DFT results

According to DFT-r2SCAN, Al substituting for Hf at the (-111) twin boundary in monoclinic HfO2 (substituting for Hf 0.7 Å from the boundary plane, charge -1, one solute atom per 1.32 nm²) (remark: not checked against measurements; no finite-size charge correction; the two grains differ in potential) has a segregation energy from a substitutional site in bulk HfO2 (negative if bound) of -0.16 eV.